Simulation summary

Crystal; Space group; Case; Method; Remark; Result
MoSi2; I4/mmm; In on Mo's site, rich limits set by the pure elements or spontaneous vacancies, ignoring other compounds; optB86b-vdW on r2SCAN geometries; "not checked against measurements; may not be converged with the cell's size"; "solution energy (Mo-rich, In from bulk In) 5.21 eV; solution energy (Si-rich, In from bulk In) 3.83 eV"
an intermediate of the gas-phase oxidative addition Ru(CH3)Cp(CO) + CH4 → RuH(CH3)2Cp(CO); -; singlet, with both the old and the new bonds; r2SCAN-D4//ωB97X-D3(BJ); not checked against measurements; enthalpy at 298 K relative to the separated reactants -21.7 kJ/mol
InN(000-1)-(2×2)-In_ad, clean surface; -; "reaction GaCl3(g) → GaCl2* + Cl* (dissociative adsorption; GaCl2 goes to the In adatom and Cl to the N rest atom) at an adatom and the nearest rest atom (bare In and bare N), 1.30 nm² surface cell"; transition-state theory on HSE06-D3(BJ)//r2SCAN+rVV10; "r2SCAN+rVV10 missed its lab check on barriers; a higher saddle may lie on the way; a spin crossing wasn't calculated"; "log10 of the rate constant of crossing the barrier in s⁻¹ (from the adsorbed state, 400 °C) -17.6; log10 of the rate constant of crossing the barrier in s⁻¹ (from the adsorbed state, 550 °C) -11.8; log10 of the rate constant of crossing the barrier in s⁻¹ (from the adsorbed state, 700 °C) -7.8"
SiHI2 adsorbed on Ni/Si-terminated NiSi(111) precovered with 1.3 iPr-amd per nm²; -; 1.54 nm² cell, iPr-amd: N,N'-diisopropylacetamidinate; rev-vdW-DF2; "this method missed its lab check on clean surfaces; an adsorbed state may be short-lived; the clean surface's cell may differ in width"; change in adsorption energy from the clean surface (positive if weaker) 0.23 eV
amorphous In-Ga-Zn oxide (In:Ga:Zn = 1:3:6); -; "O atom (bonded to 1 Ga and 2 Zn; 2.54 Å from the defect) at an O vacancy holding one H (charge +1; as H on metal; the missing O was bonded to 2 Ga and 1 Zn; nearest metals Ga at 1.8 Å, Ga at 1.8 Å, Zn at 2.6 Å, Zn at 3.2 Å and Ga at 3.4 Å)"; HSE06 on r2SCAN geometries; "such values missed their lab check; a learned potential made the glass"; quadrupole coupling C_Q of ¹⁷O 4.38 MHz
monolayer of MoS2, then modified (S replaced by 2 O: 2.9 per nm²); -; recoil ejection of MoO from the surface, MoO given 9.188 eV along the outward surface normal as one unit, bound by 1 Mo-S and 3 Mo-O bonds, Mo 1.53 Å beneath the top atom, 1.40 nm² cell, T = 0 K, one MD run, leaving fragment counted as the kicked atoms and any ligands that stayed on them, without those that detached; r2SCAN molecular dynamics; -; "kinetic energy of the departing fragment along the normal (at 148.9 fs) 1.36 eV; kinetic energy of the departing fragment along the normal (at 184.9 fs) 0.69 eV; kinetic energy of the departing fragment along the normal (at 232.89 fs) 0.89 eV; kinetic energy of the departing fragment along the normal (at 274.89 fs) 0.50 eV"
α-cristobalite SiO2(101) with 4.9 single silanols per nm²; -; "etch step (*O)3SiF + HF(g) + H2O(g) → (*O)2SiF2 + *OH + H2O(g) (HF breaking the Si-O back bond, with H2O as the proton's relay; biaxially strained by +2%), 1.70 nm² cell"; HSE06-D3(BJ)//r2SCAN+rVV10; -; lowest unoccupied level of the slab (after the step, with any gaseous product gone, relative to vacuum) -1.37 eV
zinc-blende GaP; F-43m; Mg on Ga's site next to O on P's site, charge 0, C3v symmetry, atom: the defect's Mg, with 1 O and 3 P as neighbours; r²SCAN; the cell may be too small; "single-atom (Einstein) wavenumber (stiffest axis, with all other atoms held) 291 cm-1; single-atom (Einstein) wavenumber (middle axis, with all other atoms held) 275 cm-1; single-atom (Einstein) wavenumber (softest axis, with all other atoms held) 275 cm-1"
GeSe2 with an amorphous structure; -; reaction Ge-Se + H2S → Ge-SH + H-Se of one molecule with one Ge-Se bond, minimum from a search over such bonds; rev-vdW-DF2 on r2SCAN+rVV10 geometries; "the same calculation in r2SCAN+rVV10 missed its lab check on reaction energies; a learned potential made the glass"; reaction energy (from the free gas and the empty glass, negative if favourable) -0.13 eV
interstitial H in amorphous In-Sn oxide (In:Sn = 1:1); -; -; DD-PBE0; "a learned potential made the glass; not checked against measurements; leaves out levels buried in the valence band; some of its traps are shallow in r2SCAN, and may ionise in a larger cell"; standard deviation over sites of the filled Kohn-Sham defect level (charge -1, as a hydroxyl beside two trapped electrons) 0.33 eV
complex of PtH(CH2CHCH2) with GeH3CH2CHCH2 formed when Pt(CH2CHCH2)2 and GeH4 exchange ligands in the gas phase; -; singlet spin state; ωB97X-D3(BJ); -; "Pt-C distance (bond that the reaction breaks) 2.14 Å; Pt-C Mayer bond order (bond that the reaction breaks) 1.21; Ge-H distance (bond that the reaction breaks) 3.56 Å; Ge-H Mayer bond order (bond that the reaction breaks) 0.00; Pt-H distance (bond that the reaction forms) 1.60 Å; Pt-H Mayer bond order (bond that the reaction forms) 0.86"
0.5 ML O(3-fold hollow)/W(110)-(2×1); -; "F atom (in F5Mo; bonded to Mo, and to W of the surface; one of 2 alike) of reacted MoF6 (split into F5Mo (on O and W) and F (on W)), adsorbate coverage of 0.88 per nm²"; PBEsol ΔSCF on r2SCAN+rVV10 geometries; "not checked against measurements; other products may be lower"; core-level F 1s binding-energy shift (relative to F bonded to Mo in gaseous MoF6, after adding the adsorbate-free surface's work function) -3.32 eV